First-principles data

1. Cs₂MgTiTe₄ in I4̄2m: PBEsol conduction-band effective mass 1.05 m_e
2. CsAgH₃ in I4/mmm: PBEsol conduction-band effective mass 0.86 m_e
3. Sr3W2O9 in R-3m: SOGGA conduction-band effective mass 0.71 m_e
4. Li₃WO₃F₃ in R3: HSE06 (remark: doubtful) conduction-band effective mass 4.85 m_e
5. Cs3F2Cl in P-3m1: r²SCAN+SOC conduction-band effective mass 0.43 m_e
6. stannite Ag₂ZnGeS₄: optPBE-vdW conduction-band effective mass 0.11 m_e
7. LaCu₂BiO₂Se₂ in P4mm: r²SCAN+D3(BJ) conduction-band effective mass 0.21 m_e
8. Sc₂SnSiO₇ in Cm: r2SCAN conduction-band effective mass 0.63 m_e
9. BiTlSe3 in R3m: TASK conduction-band effective mass 0.27 m_e
10. HgGaAlS₃Se in P1: r2SCAN conduction-band effective mass 0.21 m_e
11. Ag₃TaSSe₃ in R3m: PBEsol conduction-band effective mass 0.45 m_e
12. YSc2GaN4 in Cmmm: optB86b-vdW conduction-band effective mass 0.24 m_e